Calculations on migration of the chlorine interstitial in GaN (path: the lowest for long-range travel, charge +1) with r²SCAN (remark: a rival form or path lies close; not checked against measurements) yield a lowest principal value of the elastic dipole difference, saddle point minus orientation-averaged ground state (positive = expansive) of -10.5 eV, an intermediate principal value of the saddle-point elastic dipole tensor relative to the orientation-averaged ground state (positive = expansive) of 1.5 eV and a largest principal value of the saddle-point elastic dipole tensor relative to the orientationally averaged ground-state dipole tensor (positive for lattice expansion) of 15.3 eV.
Calculations on migration of the argon interstitial in 4H-SiC (path: the lowest for long-range travel within one plane, charge 0) with PBEsol (remark: not checked against measurements) yield a lowest principal value of the elastic dipole difference, saddle point minus orientation-averaged ground state (positive = expansive) of -3.9 eV, an intermediate principal value of the saddle-point elastic dipole tensor relative to the orientation-averaged ground state (positive = expansive) of 4.8 eV and a largest principal value of the saddle-point elastic dipole tensor relative to the orientationally averaged ground-state dipole tensor (positive for lattice expansion) of 9.9 eV.
Calculations on migration of the nitrogen interstitial in HfO2 (space group Pca21) (path: the lowest for long-range travel along one line, charge -3) with r²SCAN (remark: depends on the cell's size; a rival form or path lies close; not checked against measurements) yield a lowest principal value of the elastic dipole difference, saddle point minus orientation-averaged ground state (positive = expansive) of -9.3 eV, an intermediate principal value of the saddle-point elastic dipole tensor relative to the orientation-averaged ground state (positive = expansive) of -7.8 eV and a largest principal value of the saddle-point elastic dipole tensor relative to the orientationally averaged ground-state dipole tensor (positive for lattice expansion) of 6.3 eV.
With PBEsol, we obtain for migration of the helium interstitial in TiN (path: the lowest for long-range travel) (remark: not checked against measurements) a lowest principal value of the elastic dipole difference, saddle point minus orientation-averaged ground state (positive = expansive) of -8.4 eV, an intermediate principal value of the saddle-point elastic dipole tensor relative to the orientation-averaged ground state (positive = expansive) of 6.4 eV and a largest principal value of the saddle-point elastic dipole tensor relative to the orientationally averaged ground-state dipole tensor (positive for lattice expansion) of 13.6 eV.
With r²SCAN, we obtain for migration of the chlorine interstitial in monoclinic Ga2O3 (path: the lowest for long-range travel along one line, charge -1) (remark: a rival form or path lies close; not checked against measurements) a lowest principal value of the elastic dipole difference, saddle point minus orientation-averaged ground state (positive = expansive) of -4.1 eV, an intermediate principal value of the saddle-point elastic dipole tensor relative to the orientation-averaged ground state (positive = expansive) of -1.6 eV and a largest principal value of the saddle-point elastic dipole tensor relative to the orientationally averaged ground-state dipole tensor (positive for lattice expansion) of 6.8 eV.
Calculations on diffusion of the Mn_Co-V_Co complex in hcp Co (space group P63/mmc) (path: the lowest for long-range travel) with RPBE (remark: a rival form or path lies close; this method missed its lab check) yield a lowest principal value of the elastic dipole difference, saddle point minus orientation-averaged ground state (positive = expansive) of -1.1 eV, an intermediate principal value of the saddle-point elastic dipole tensor relative to the orientation-averaged ground state (positive = expansive) of 6.7 eV and a largest principal value of the saddle-point elastic dipole tensor relative to the orientationally averaged ground-state dipole tensor (positive for lattice expansion) of 7.2 eV.
Calculations on migration of the copper interstitial in zincblende ZnS (space group F-43m) (path: the lowest for long-range travel, charge +1) with PBEsol (remark: not checked against measurements) yield a lowest principal value of the elastic dipole difference, saddle point minus orientation-averaged ground state (positive = expansive) of -1.4 eV, an intermediate principal value of the saddle-point elastic dipole tensor relative to the orientation-averaged ground state (positive = expansive) of -0.7 eV and a largest principal value of the saddle-point elastic dipole tensor relative to the orientationally averaged ground-state dipole tensor (positive for lattice expansion) of -0.2 eV.
Calculations on migration of the magnesium interstitial in cubic Y2O3 (space group Ia-3) (path: the lowest for long-range travel, charge +2) with PBEsol (remark: a rival form or path lies close; not checked against measurements) yield a lowest principal value of the elastic dipole difference, saddle point minus orientation-averaged ground state (positive = expansive) of -7.4 eV, an intermediate principal value of the saddle-point elastic dipole tensor relative to the orientation-averaged ground state (positive = expansive) of 2.4 eV and a largest principal value of the saddle-point elastic dipole tensor relative to the orientationally averaged ground-state dipole tensor (positive for lattice expansion) of 4.7 eV.